crystal	space group	case	method	remark	result	observed
PtRhRuV	Pmmm	-	r2SCAN meta-GGA	-	volume 13.8 Å³/atom	-
GaBNP	Pmc21	-	HSE06 hybrid DFT	-	calculated Eg^dir 1.416 eV	-
AsF₂O₂Y	P-4m2	-	r2SCAN meta-GGA	-	hole effective mass (harmonic mean over directions) 1.065 m_0; median photon energy hν for optical transitions 6.520 eV	-
Ti3SbGa2N2	P3m1	-	DFT (PBEsol)	-	min. optical phonon freq. at Γ (imag. as negative) -57.76 cm-1	-
CNRuW	Pmn2₁	-	OFR2	-	electronic DOS in a window of about ±0.2 eV centered on the Fermi energy 0.429 states/eV per atom	-
Cs2Al2As2S	C2/m	at 6 GPa	B3LYP	-	calculated Eg^dir 3.056 eV	-
Hf2PdAg3	P4mm	-	WC	-	electronic DOS in a window of about ±0.2 eV centered on the Fermi energy 0.478 states/eV per atom	-
Ba₂PdSr₃	Immm	(001) in-plane biaxial strain of -0.8%	AM05	-	calculated band gap 0.00 eV	-
CaZn3SeTe3	R3m	at 6 GPa	AK13	-	orientationally averaged electronic relative permittivity εr,∞ 5.880; static refractive index n(0) averaged over directions 2.425; linear birefringence (e-ray index minus o-ray index) -0.141	-
zincblende beryllium selenide	F-43m	sheared by +1.12% between the [001] and [110] axes	DFT (PBEsol)	-	calculated band gap 2.41 eV	unstrained BeSe (F-43m): band gap 4.2 eV
ordered SiSe₁.₅S₀.₅	C2	-	HSE06 hybrid DFT	doubtful: it includes the strain energy of another functional's geometry	ΔH_mix relative to SiS₂ (I-42d) and SiSe₂ (I-42d) 5.066 meV/atom	-
CLaRu₂Zn₂	P4/mmm	-	PET-OMAD-S (machine-learned potential)	-	bulk modulus 153 GPa	-
Be₃Hg₂S₃Te₂	R3m	-	DFT (PBEsol)	-	min. optical phonon freq. at Γ (imag. as negative) 10.93 cm-1	-
GaIn₃PSb₃	R3m	-	DFT-LDA	-	enthalpy of formation -0.11 eV atom⁻¹	-
CaMg5As4	P-3m1	-	r2SCAN meta-GGA	-	volume 22.2 Å³/atom	-
InGa4BAs6	P3m1	-	r2SCAN meta-GGA	without LO-TO splitting	ω_max(Γ) 622 cm-1	-